DFT results

compound & case & functional & remark & result \\
\hline
H-covered Si(001)-2×1 & reaction SiH3(g) + H* → SiH4(g) (abstraction by a radical) at a surface Si atom, 2.36 nm² cell & transition-state theory on ωB97M-V//r2SCAN+rVV10 with a CCSD(T) cluster correction & r2SCAN+rVV10 missed its lab check on barriers; a barrierless path may exist & log10 of the rate in s⁻¹ per unoccupied site for gas-phase reactant at 1 Torr crossing the barrier at 400 °C 3.4; log10 of the rate in s⁻¹ per unoccupied site for gas-phase reactant at 1 Torr crossing the barrier at 600 °C 3.5; log10 of the rate in s⁻¹ per unoccupied site for gas-phase reactant at 1 Torr crossing the barrier at 800 °C 3.6; log10 of the rate in s⁻¹ per unoccupied site for gas-phase reactant at 1 Torr crossing the barrier at 1000 °C 3.7; log k (base 10, s⁻¹) referenced to the adsorbed state, T = 400 °C 10.9 \\
otherwise H-passivated Si(001)-2×1 surface & reaction SiHCl3(g) → SiHCl2* + Cl* (dissociative adsorption; SiHCl2 goes to the C atom and Cl to the Si atom) at the two atoms of one dimer (bare Si and bare C), 2.36 nm² cell & transition-state theory on r2SCAN+rVV10 & this method missed its lab check on barriers & log10 of the rate in s⁻¹ per unoccupied site for gas-phase reactant at 1 Torr crossing the barrier at 400 °C 1.7; log10 of the rate in s⁻¹ per unoccupied site for gas-phase reactant at 1 Torr crossing the barrier at 600 °C 1.7; log10 of the rate in s⁻¹ per unoccupied site for gas-phase reactant at 1 Torr crossing the barrier at 800 °C 1.7; log10 of the rate in s⁻¹ per unoccupied site for gas-phase reactant at 1 Torr crossing the barrier at 1000 °C 1.7; log k (base 10, s⁻¹) referenced to the adsorbed state, T = 400 °C 10.1; log k (base 10, s⁻¹) referenced to the adsorbed state, T = 600 °C 10.5 \\
Ge(110) surface with its remaining dangling bonds terminated by H & reaction AsCl3(g) → AsCl2* + Cl* (dissociative adsorption) at two bonded surface atoms (bare Ge and bare Ge), 1.36 nm² cell & transition-state theory on RPBE//r2SCAN+rVV10 & r2SCAN+rVV10 missed its lab check on barriers & log10 of the rate in s⁻¹ per unoccupied site for gas-phase reactant at 1 Torr crossing the barrier at 300 °C -2.3; log10 of the rate in s⁻¹ per unoccupied site for gas-phase reactant at 1 Torr crossing the barrier at 400 °C -1.8; log10 of the rate in s⁻¹ per unoccupied site for gas-phase reactant at 1 Torr crossing the barrier at 500 °C -1.3 \\
α-cristobalite SiO2(101) with 4.9 single silanols per nm² & reaction O-SiMe2(NMe2)* + NH2 → O-SiMe(NMe2)(CH2)* + NH3 (hydrogen abstraction by a radical; following O-H* + SiMe2(NMe2)2 → O-SiMe2(NMe2)* + HNMe2; the grafted Si is bonded to one O of the surface), 1.63 nm² cell & transition-state theory on r2SCAN+rVV10 & not checked against measurements; depends on whether the radical takes a hydrogen bond & log10 of the rate in s⁻¹ per unoccupied site for gas-phase reactant at 1 Torr crossing the barrier at 100 °C 1.6; log10 of the rate in s⁻¹ per unoccupied site for gas-phase reactant at 1 Torr crossing the barrier at 200 °C 2.0; log10 of the rate in s⁻¹ per unoccupied site for gas-phase reactant at 1 Torr crossing the barrier at 300 °C 2.3; log10 of the rate in s⁻¹ per unoccupied site for gas-phase reactant at 1 Torr crossing the barrier at 400 °C 2.5; log k (base 10, s⁻¹) referenced to the adsorbed state, T = 100 °C 8.4; log k (base 10, s⁻¹) referenced to the adsorbed state, T = 200 °C 9.1 \\